Calculated properties

DFT-HSE06 run on InAlSb2 (R3m), +1.6% uniaxial strain along [11-20], other dimensions held finished: calculated smallest direct gap = 0.915 eV, energy relative to the unstrained cell = 2.284 meV/atom, uniaxial stress, positive in tension = 1.406 GPa